Computed values

Calculations on InP:Cl (F-43m, N_Cl = 6.1×10²⁰ cm⁻³, 3.12% of P sites) (periodic array of neutral dopants, at the undoped r2SCAN+rVV10 lattice, site symmetry m, no spin-orbit coupling) with LAK on r²SCAN geometries (remark: not checked against measurements; the host is distorted throughout the cell) yield an electron–dopant scattering potential (rms matrix element × cell volume) for states 0.93 Å⁻¹ apart and 0.90 eV from the band edge of 70 eV Å³.

Calculations on InSb (F-43m) with Si on 6.25% of the In sites (9.0×10²⁰ cm⁻³) (periodic array of neutral dopants, at the undoped r2SCAN+rVV10 lattice, no spin-orbit coupling) with r2SCAN meta-GGA (remark: not checked against measurements; the doped cell's gap is inverted) yield an electron–dopant scattering potential (rms matrix element × cell volume) for states 0.96 Å⁻¹ apart and 0.72 eV from the band edge of 81 eV Å³.

Calculations on Zn₂SnO₄ (P₄₁₂₂) with 12.5% of the Sn sites occupied by Ge (1.5×10²¹ cm⁻³) (periodic array of neutral dopants, at the undoped r2SCAN lattice, no spin-orbit coupling) with TASK on r²SCAN geometries (remark: not checked against measurements) yield an electron–dopant scattering potential (rms matrix element × cell volume) for states 0.81 Å⁻¹ apart and 1.69 eV from the band edge of 19 eV Å³.

With TASK on r²SCAN geometries, we obtain for α-Ga2O3 (R-3c) with Cl on 1.04% of the O sites (6.5×10²⁰ cm⁻³) (periodic array of neutral dopants, at the undoped r2SCAN lattice, no spin-orbit coupling) (remark: not checked against measurements) an electron–dopant scattering potential (rms matrix element × cell volume) for states 0.59 Å⁻¹ apart and 1.04 eV from the band edge of 31 eV Å³.

With LAK on r²SCAN geometries, we obtain for α-Ga2O3 (R-3c) with H on 2.08% of the O sites (1.3×10²¹ cm⁻³) (periodic array of neutral dopants, at the undoped r2SCAN lattice, no spin-orbit coupling) (remark: not checked against measurements) an electron–dopant scattering potential (rms matrix element × cell volume) for states 0.70 Å⁻¹ apart and 1.31 eV from the band edge of 150 eV Å³.

With TASK on r²SCAN geometries, we obtain for Cl-substituted rutile GeO₂ (P42/mnm) ([Cl] = 1.5×10²¹ cm⁻³, 2.08% of O sites) (periodic array of neutral dopants, at the undoped r2SCAN lattice, no spin-orbit coupling) (remark: not checked against measurements) an electron–dopant scattering potential (rms matrix element × cell volume) for states 0.73 Å⁻¹ apart and 1.54 eV from the band edge of 72 eV Å³.

With LAK on r²SCAN geometries, we obtain for wurtzite CdS (P63mc) with Cl on 2.78% of the S sites (5.5×10²⁰ cm⁻³) (periodic array of neutral dopants, at the undoped r2SCAN+rVV10 lattice, no spin-orbit coupling) (remark: not checked against measurements) an electron–dopant scattering potential (rms matrix element × cell volume) for states 0.47 Å⁻¹ apart and 0.85 eV from the band edge of 82 eV Å³.

Calculations on Sb-substituted rutile GeO₂ (P42/mnm) ([Sb] = 2.2×10²¹ cm⁻³, 6.25% of Ge sites) (periodic array of neutral dopants, at the undoped r2SCAN lattice, no spin-orbit coupling) with r2SCAN meta-GGA (remark: not checked against measurements) yield an electron–dopant scattering potential (rms matrix element × cell volume) for states 0.90 Å⁻¹ apart and 1.89 eV from the band edge of 84 eV Å³.

With TASK on r²SCAN geometries, we obtain for crystalline InGaZnO₄ (R3m) containing 7.7×10²⁰ cm⁻³ of substitutional Lu on 6.25% of the Ga positions (crystal with Ga and Zn in separate layers, periodic array of neutral dopants, at the undoped r2SCAN lattice, no spin-orbit coupling) (remark: not checked against measurements) an electron–dopant scattering potential (rms matrix element × cell volume) for states 0.60 Å⁻¹ apart and 1.09 eV from the band edge of 49 eV Å³.

Calculations on rhombohedral InGaZnO₄ (R3m) with Y substituting for 11.1% of the Ga (1.4×10²¹ dopants per cm³) (crystal with Ga and Zn in separate layers, periodic array of neutral dopants, at the undoped r2SCAN lattice, no spin-orbit coupling) with TASK on r²SCAN geometries (remark: not checked against measurements) yield an electron–dopant scattering potential (rms matrix element × cell volume) for states 0.73 Å⁻¹ apart and 1.51 eV from the band edge of 60 eV Å³.

With LAK on r²SCAN geometries, we obtain for AlN (P63mc) with Ga on 2.78% of the Al sites (1.3×10²¹ cm⁻³) (periodic array of neutral dopants, at the undoped r2SCAN lattice, no spin-orbit coupling) (remark: not checked against measurements) an electron–dopant scattering potential (rms matrix element × cell volume) for states 0.63 Å⁻¹ apart and 0.80 eV from the band edge of 25 eV Å³.

Calculations on rhombohedral InGaZnO₄ (R3m) with Sc substituting for 11.1% of the Zn (1.4×10²¹ dopants per cm³) (crystal with Ga and Zn in separate layers, periodic array of neutral dopants, at the undoped r2SCAN lattice, no spin-orbit coupling) with HSE06 on r²SCAN geometries (remark: not checked against measurements) yield an electron–dopant scattering potential (rms matrix element × cell volume) for states 0.73 Å⁻¹ apart and 1.51 eV from the band edge of 12 eV Å³.